Relaxed structures from a DFT study of the ligand transfer F* + HCl → Cl* + HF, which hands Cl to a top Pb atom (originally bonded to 7 F) on β-PbF2(111)

They can include metastable forms and reference structures, such as a clean host or a free molecule. Learned potentials proposed many of the starting structures, and made any amorphous part.

A slab (ClF53Pb27), relaxed in r2SCAN+rVV10 with the first 18 atoms held:
81
Lattice="12.4969 0 0 6.2484 10.8226 0 0 0 25" pbc="T T F"
F 4.166 0.001 6.001
F 8.331 0.001 6
F 12.496 0.004 6
F 2.083 3.609 6.001
F 6.249 3.609 6
F 10.413 3.61 6.001
F 4.167 7.217 6
F 8.331 7.219 6
F 12.497 7.216 6.001
Pb 4.162 2.405 6.655
Pb 8.329 2.406 6.654
Pb 12.493 2.402 6.655
Pb 6.244 6.012 6.654
Pb 10.411 6.012 6.655
Pb 14.575 6.012 6.655
Pb 8.329 9.618 6.656
Pb 12.495 9.621 6.654
Pb 16.66 9.619 6.654
F 6.247 1.209 7.539
F 2.079 1.214 7.559
F 10.417 1.213 7.558
F 4.163 4.812 7.559
F 8.335 4.812 7.56
F 12.496 4.808 7.553
F 6.248 8.421 7.594
F 10.414 8.409 7.551
F 14.582 8.409 7.552
F 4.197 2.375 9.073
F 8.294 2.377 9.074
F 12.496 2.412 9.091
F 6.247 5.974 9.12
F 10.441 5.997 9.092
F 14.549 5.997 9.093
F 8.377 9.659 9.131
F 12.495 9.672 9.076
F 16.618 9.66 9.133
Pb 2.099 1.189 10.001
Pb 6.248 1.211 9.951
Pb 10.399 1.189 10.002
Pb 4.196 4.816 9.994
Pb 8.297 4.813 9.996
Pb 12.495 4.804 10.004
Pb 10.398 8.426 10.008
Pb 14.592 8.426 10.009
Pb 6.24 8.408 10.3
F 8.548 7.094 10.829
F 16.452 7.1 10.81
F 12.498 0.287 10.897
F 6.247 3.548 10.923
F 4.199 0.048 11.005
F 8.294 0.053 11.004
F 10.413 3.612 10.996
F 14.58 3.611 10.997
F 12.494 7.161 10.961
F 6.245 6.708 12.092
F 7.695 9.268 12.202
F 17.299 9.27 12.195
F 8.323 4.847 12.548
F 12.501 4.782 12.544
F 4.167 4.854 12.545
F 10.482 8.422 12.523
F 14.498 8.428 12.515
F 6.245 1.004 12.559
F 2.02 1.193 12.564
F 10.479 1.192 12.562
Pb 12.496 0.069 13.208
Pb 4.158 7.105 13.258
Pb 8.342 7.11 13.255
Pb 10.485 10.814 13.332
Pb 14.5 10.809 13.331
Pb 6.251 3.626 13.376
Pb 10.436 3.599 13.383
Pb 14.56 3.603 13.387
Pb 12.495 7.188 13.369
F 4.251 2.32 13.889
F 8.244 2.318 13.892
F 10.413 5.986 13.936
F 14.58 5.991 13.944
F 12.498 2.427 13.99
F 12.494 9.699 14.099
Cl 6.218 5.953 15.181

A slab (ClF54HPb27), relaxed in r2SCAN+rVV10 with the first 18 atoms held:
83
Lattice="12.4969 0 0 6.2484 10.8226 0 0 0 25" pbc="T T F"
F 4.166 0.001 6.001
F 8.331 0.001 6
F 12.496 0.004 6
F 2.083 3.609 6.001
F 6.249 3.609 6
F 10.413 3.61 6.001
F 4.167 7.217 6
F 8.331 7.219 6
F 12.497 7.216 6.001
Pb 4.162 2.405 6.655
Pb 8.329 2.406 6.654
Pb 12.493 2.402 6.655
Pb 6.244 6.012 6.654
Pb 10.411 6.012 6.655
Pb 14.575 6.012 6.655
Pb 8.329 9.618 6.656
Pb 12.495 9.621 6.654
Pb 16.66 9.619 6.654
F 2.082 1.214 7.543
F 6.244 8.418 7.537
F 10.416 8.417 7.538
F 6.251 1.205 7.558
F 10.412 1.206 7.558
F 4.165 4.811 7.552
F 8.331 4.807 7.552
F 12.498 4.812 7.552
F 14.58 8.418 7.558
F 4.167 2.392 9.112
F 8.33 2.4 9.123
F 12.492 2.392 9.113
F 6.26 6.016 9.106
F 10.4 6.017 9.107
F 14.577 6.007 9.12
F 8.33 9.626 9.087
F 12.489 9.63 9.111
F 16.667 9.63 9.111
Pb 2.081 1.217 9.993
Pb 6.259 1.197 10.039
Pb 10.401 1.197 10.039
Pb 4.157 4.812 10.028
Pb 8.329 4.811 10.025
Pb 12.502 4.812 10.029
Pb 6.25 8.417 9.997
Pb 10.41 8.417 9.998
Pb 14.578 8.418 10.034
F 4.163 0.005 10.942
F 12.496 0.005 10.94
F 2.081 3.59 10.89
F 4.191 7.227 10.865
F 8.329 7.196 10.925
F 12.469 7.227 10.869
F 6.236 3.621 10.956
F 10.424 3.619 10.958
F 14.577 10.797 10.968
F 6.224 1.248 12.515
F 10.433 1.244 12.515
F 2.081 1.282 12.492
F 8.33 4.787 12.509
F 4.075 4.868 12.501
F 12.585 4.869 12.502
F 6.27 8.393 12.479
F 10.391 8.389 12.48
F 14.579 8.35 12.517
Pb 4.156 0.028 13.371
Pb 12.505 0.025 13.37
Pb 2.08 3.545 13.399
Pb 6.27 3.58 13.402
Pb 10.388 3.58 13.402
Pb 4.268 7.235 13.367
Pb 8.33 7.219 13.385
Pb 12.392 7.237 13.367
Pb 14.58 10.718 13.469
F 12.433 9.628 13.866
F 16.724 9.626 13.874
F 4.135 2.413 14.038
F 8.33 2.42 14.035
F 12.524 2.414 14.037
F 6.252 6.028 14.029
F 10.408 6.027 14.029
F 8.33 9.618 13.98
Cl 14.583 6.152 15.231
H 14.577 8.081 15.682
F 14.573 9.035 15.755
